With DFT (r2SCAN), we obtain for N₁₁Ta₄Zr₄ in C2/m an E_f of -1.5 eV per atom. With DFT (r2SCAN), we obtain for Sr2FeTiO6 in I4/m an E_f of -2.8 eV per atom. With vdW-DF-cx, we obtain for BiSSe in Cmc2₁ an E_f of -0.3 eV per atom. Calculations on CaEr2S4 in Pnma with DFT (r2SCAN) yield an E_f of -2.4 eV per atom.